| Compound | Symmetry | System | Functional | Remark | Result |
|---|---|---|---|---|---|
| Pd₄Ni₅ | I4/mmm | neutral nickel vacancy (VNi) (next to 8 Ni and 4 Pd), 27-atom host supercell, Ni-rich regime | DFT (r2SCAN) | doubtful: it includes the strain energy of another functional's geometry | ΔEf 0.89 eV |
| Hf₂TaS₅Te | Cm | two-dimensional crystal, 2-layer stack | DFT (LDA) | doubtful | work function Φ 5.09 eV |
| ZrTiGe₂O₈ | Cm | - | optB86b-vdW | - | theoretical maximum gap around the Fermi energy 2.917 eV; theoretical energy gap between occupied and unoccupied states 2.917 eV |
| AgNCO | Cmcm | silver-site iron (FeAg), substituted fraction x = 1/8 | vdW-DF2 | doubtful: the cell isn't fully relaxed | substitutional energy 0.48 eV |
| mitrofanovite Pt₃Te₄ | R-3m | platinum-site molybdenum (MoPt) (next to 3 Pt and 3 Te), substituted fraction x = 1/12 | DFT-PBEsol | - | density of electronic states g(E) within roughly 0.4 eV on either side of the Fermi level 0.376 states/eV per atom |
| Hf₄Pt₃Au | Pm | gold-site mercury (HgAu), substituted fraction x = 1/4 | AM05 | doubtful: it includes the strain energy of another functional's geometry | substitutional energy 0.59 eV |
| RhPd₅(100) | Cmmm | 7.7 Å thick layer | HISS | - | theoretical energy band gap 0.00 eV |
| AgInBi | F-43m | neutral Ag vacancy, 24-atom cell, from the pure elements | DFT-PBEsol | - | ΔEf 0.12 eV |
| A15 V₃Au | Pm-3n | gold-site yttrium (Y_Au), substituted fraction x = 1/8 | DFT-PBEsol | - | density of electronic states g(E) within roughly 0.4 eV on either side of the Fermi level 1.362 states/eV per atom |
| KEuPdO3 | C2/m | (100) surface, 18.9 Å film | DFT-PBEsol | - | largest on-site spin moment 6.208 μB |
| MgMnNi2N | P4/mmm | - | hybrid DFT (HSE06) | - | magnetic moment 0.82 μB/atom |
| AgSeF₅ | Cc | - | DFT-PBEsol | - | ΔEf -1.49 eV atom⁻¹ |
| NbW2S5Te | Cm | - | DFT (r2SCAN) | doubtful: it includes the strain energy of another functional's geometry | ΔEf -0.87 eV atom⁻¹ |
| Hf4Cr3C2N5 | R3m | - | PET-OMat-S (machine-learned potential) | - | Voigt–Reuss–Hill shear modulus 105.4 GPa; Young's modulus (Voigt–Reuss–Hill average) 271.4 GPa; elastic stiffness constant C11 432.1 GPa; elastic stiffness constant C12 134.1 GPa; elastic stiffness constant C13 130.0 GPa; elastic stiffness constant C33 292.5 GPa |
| La3AuAl3 | C2/m | - | v2-sregTM | - | density of electronic states g(E) within roughly 0.4 eV on either side of the Fermi level 0.644 states/eV per atom |
| AlNbO4 | I41md | (100) surface, 9.7 Å film | vdW-DF2 | - | E_vac − E_CBM 5.79 eV |